Calculated properties

According to r²SCAN+rVV10, face-centered cubic Au (no spin) has a heat of formation of 0.00 eV atom⁻¹.